Simulation summary

compound; symmetry; system; functional; remark; result
PbN2S2; P212121; neutral Pb vacancy, 40-atom cell; HSE06; -; "calculated largest Eg near the Fermi energy 1.320 eV; calculated gap between the highest occupied and lowest unoccupied levels 0.383 eV"
potassium gold telluride (KAuTe); P63/mmc; Pb substitutional on Au, 25% Pb; r2SCAN; -; "unit cell dimension a 4.741 Å; lattice constant c 10.63 Å; ⟨dNN⟩ (dopant site, 3-fold coordination) 3.058 Å; ΔV_atom/V_atom 9.864 %"
intermetallic SrPtAl2 (11-20); R-3m; 10.8 Å film; PET-OMat-S (machine-learned potential); -; surface energy 1.00 J/m²
ordered In0.5Ga0.5Bi; -; (110) film, about 13 Å thick (on the ordered crystal's own axes), with P for the outermost Bi; r2SCAN; doubtful; D(E) averaged from about 0.2 eV below to about 0.2 eV above EF 0.394 states/eV per atom